DFT results

reaction of Zr(NH<sub>2</sub>)Cl<sub>3</sub> with NH<sub>3</sub> to form Zr(NH<sub>2</sub>)<sub>2</sub>Cl<sub>2</sub> and HCl in the gas phase by transition-state theory with Eckart tunneling on PW6B95-D3(BJ)//ωB97X-D3(BJ) (remark: the same calculation in ωB97M-V missed its lab check on rates; a lower saddle may exist) -> log10(k<sub>∞</sub>/cm³ molecule⁻¹ s⁻¹) at 100 °C -25.9, log10(k<sub>∞</sub>/cm³ molecule⁻¹ s⁻¹) at 200 °C -23.3, log10(k<sub>∞</sub>/cm³ molecule⁻¹ s⁻¹) at 300 °C -21.5, log10(k<sub>∞</sub>/cm³ molecule⁻¹ s⁻¹) at 400 °C -20.3
gas-phase ligand exchange Ir(CH2CHCHCH2)Cp + AlCl3 → Ir(CH2CHCHCH2)Cl + AlCpCl2 by transition-state theory with Eckart tunneling on r²SCAN-D4//ωB97X-D3(BJ) (remark: not checked against measurements; in ωB97M-V at 300 °C it's limited by the products' separation, so only an upper bound; the pair may be trapped as a complex) -> log10(k<sub>∞</sub>/cm³ molecule⁻¹ s⁻¹) at 100 °C -28.0, log10(k<sub>∞</sub>/cm³ molecule⁻¹ s⁻¹) at 200 °C -23.7, log10(k<sub>∞</sub>/cm³ molecule⁻¹ s⁻¹) at 300 °C -20.9, log10(k<sub>∞</sub>/cm³ molecule⁻¹ s⁻¹) at 400 °C -18.9
gas-phase oxidative addition WCp2 + H2S → WHCp2(SH) by transition-state theory with Eckart tunneling on PW6B95-D3(BJ)//ωB97X-D3(BJ) (remark: the same calculation in ωB97M-V missed its lab check on rates; part of the path wasn't followed, so the barrier may be higher; needs a change of spin, so may be far slower; may be far slower at low pressure; a path in another spin may be far faster; strong spin-orbit coupling is left out) -> log10 of the high-pressure rate constant k<sub>∞</sub> (cm³ molecule⁻¹ s⁻¹) on the triplet potential energy surface at T = 100 °C -16.4, log10 of the high-pressure rate constant k<sub>∞</sub> (cm³ molecule⁻¹ s⁻¹) on the triplet potential energy surface at T = 200 °C -15.6, log10 of the high-pressure rate constant k<sub>∞</sub> (cm³ molecule⁻¹ s⁻¹) on the triplet potential energy surface at T = 300 °C -15.1, log10 of the high-pressure rate constant k<sub>∞</sub> (cm³ molecule⁻¹ s⁻¹) on the triplet potential energy surface at T = 400 °C -14.7
the gas-phase silylation MoOCl3 + SiH2Cl2 → MoO(SiHCl2)Cl2 + HCl by transition-state theory with Eckart tunneling on PBE0-D3(BJ)//ωB97X-D3(BJ) (remark: not checked against measurements) -> log10(k<sub>∞</sub>/cm³ molecule⁻¹ s⁻¹) at 100 °C -28.2, log10(k<sub>∞</sub>/cm³ molecule⁻¹ s⁻¹) at 200 °C -25.5, log10(k<sub>∞</sub>/cm³ molecule⁻¹ s⁻¹) at 300 °C -23.6, log10(k<sub>∞</sub>/cm³ molecule⁻¹ s⁻¹) at 400 °C -22.3
reaction of Ga(CH<sub>3</sub>)<sub>3</sub> with CH<sub>3</sub>SH to form Ga(CH<sub>3</sub>S)(CH<sub>3</sub>)<sub>2</sub> and CH<sub>4</sub> in the gas phase by transition-state theory with Eckart tunneling on PW6B95-D3(BJ)//ωB97X-D3(BJ) (remark: the same calculation in ωB97M-V missed its lab check on rates) -> log10(k<sub>∞</sub>/cm³ molecule⁻¹ s⁻¹) at 100 °C -19.9, log10(k<sub>∞</sub>/cm³ molecule⁻¹ s⁻¹) at 200 °C -18.8, log10(k<sub>∞</sub>/cm³ molecule⁻¹ s⁻¹) at 300 °C -17.9, log10(k<sub>∞</sub>/cm³ molecule⁻¹ s⁻¹) at 400 °C -17.3
the gas-phase protolysis SiH(CH3)3 + CH3C(O)OH → SiH(CH3)2(OC(CH3)(O)) + CH4 by transition-state theory with Eckart tunneling on ωB97M-V//ωB97X-D3(BJ) (remark: this method missed its lab check on rates) -> log10(k<sub>∞</sub>/cm³ molecule⁻¹ s⁻¹) at 100 °C -36.4, log10(k<sub>∞</sub>/cm³ molecule⁻¹ s⁻¹) at 200 °C -32.0, log10(k<sub>∞</sub>/cm³ molecule⁻¹ s⁻¹) at 300 °C -29.1, log10(k<sub>∞</sub>/cm³ molecule⁻¹ s⁻¹) at 400 °C -27.0
gas-phase silylation MoH2(EtCp)2 + SiH4 → MoH(EtCp)2(SiH3) + H2 by transition-state theory with Eckart tunneling on PBE0-D3(BJ)//ωB97X-D3(BJ) (remark: not checked against measurements) -> log10(k<sub>∞</sub>/cm³ molecule⁻¹ s⁻¹) at 100 °C -38.7, log10(k<sub>∞</sub>/cm³ molecule⁻¹ s⁻¹) at 200 °C -33.6, log10(k<sub>∞</sub>/cm³ molecule⁻¹ s⁻¹) at 300 °C -30.1, log10(k<sub>∞</sub>/cm³ molecule⁻¹ s⁻¹) at 400 °C -27.7
gas-phase silylation reaction MoBr<sub>4</sub> + SiH<sub>2</sub>Cl<sub>2</sub> → Mo(SiHCl<sub>2</sub>)Br<sub>3</sub> + HBr by transition-state theory with Eckart tunneling on ωB97M-V//ωB97X-D3(BJ) (ωB97X-V for some structures) (remark: not checked against measurements) -> log10(k<sub>∞</sub>/cm³ molecule⁻¹ s⁻¹) at 100 °C -33.5, log10(k<sub>∞</sub>/cm³ molecule⁻¹ s⁻¹) at 200 °C -29.4, log10(k<sub>∞</sub>/cm³ molecule⁻¹ s⁻¹) at 300 °C -26.6, log10(k<sub>∞</sub>/cm³ molecule⁻¹ s⁻¹) at 400 °C -24.7
gas-phase CH<sub>4</sub> activation by IrCl(CO)<sub>3</sub> through oxidative addition to yield IrH(CH<sub>3</sub>)Cl(CO)<sub>3</sub> by transition-state theory with Eckart tunneling on PBE0-D3(BJ)//ωB97X-D3(BJ) (remark: the same calculation in ωB97M-V missed its lab check on rates; may be far slower at low pressure) -> log10(k<sub>∞</sub>/cm³ molecule⁻¹ s⁻¹) at 100 °C -32.3, log10(k<sub>∞</sub>/cm³ molecule⁻¹ s⁻¹) at 200 °C -28.1, log10(k<sub>∞</sub>/cm³ molecule⁻¹ s⁻¹) at 300 °C -25.4, log10(k<sub>∞</sub>/cm³ molecule⁻¹ s⁻¹) at 400 °C -23.4
gas-phase reaction MoO2(acac)2 + SiH(NH2)3 → MoH(O)2(acac) + Si(NH2)3(OC(CH3)(CHC(O)(CH3))), second reactant: a molecular model of a hydride on nitride; surface modeled: silicon nitride; acac: acetylacetonate by transition-state theory with Eckart tunneling on ωB97M-V//ωB97X-D3(BJ) (ωB97X-V for some structures) (remark: not checked against measurements; part of the path wasn't followed, so the barrier may be higher) -> log10(k<sub>∞</sub>/cm³ molecule⁻¹ s⁻¹) at 100 °C -30.9, log10(k<sub>∞</sub>/cm³ molecule⁻¹ s⁻¹) at 200 °C -27.7, log10(k<sub>∞</sub>/cm³ molecule⁻¹ s⁻¹) at 300 °C -25.6, log10(k<sub>∞</sub>/cm³ molecule⁻¹ s⁻¹) at 400 °C -24.1
gas-phase ligand exchange via proton transfer RuF5 + HN(CH3)2 → Ru(N(CH3)2)F4 + HF by transition-state theory with Eckart tunneling on PW6B95-D3(BJ)//ωB97X-D3(BJ) (remark: the same calculation in ωB97M-V missed its lab check on rates; in ωB97M-V at 300 °C it's limited by collisions, so only an upper bound; needs a change of spin, so may be far slower; overstated, as the saddle lies below the reactants) -> log10 k at 100 °C (quartet path, high-pressure limit, k in cm³ molecule⁻¹ s⁻¹) -9.4, log10 k at 200 °C (quartet path, high-pressure limit, k in cm³ molecule⁻¹ s⁻¹) -9.4, log10 k at 300 °C (quartet path, high-pressure limit, k in cm³ molecule⁻¹ s⁻¹) -9.3, log10 k at 400 °C (quartet path, high-pressure limit, k in cm³ molecule⁻¹ s⁻¹) -9.3
gas-phase reaction of Hf(N(CH<sub>3</sub>)<sub>2</sub>)4 with SiHCl<sub>3</sub> to form Hf(N(CH<sub>3</sub>)<sub>2</sub>)3(SiCl<sub>3</sub>) and HN(CH<sub>3</sub>)<sub>2</sub> by transition-state theory with Eckart tunneling on PW6B95-D3(BJ)//ωB97X-D3(BJ) (remark: not checked against measurements) -> log10(k<sub>∞</sub>/cm³ molecule⁻¹ s⁻¹) at 100 °C -21.1, log10(k<sub>∞</sub>/cm³ molecule⁻¹ s⁻¹) at 200 °C -19.9, log10(k<sub>∞</sub>/cm³ molecule⁻¹ s⁻¹) at 300 °C -19.1, log10(k<sub>∞</sub>/cm³ molecule⁻¹ s⁻¹) at 400 °C -18.5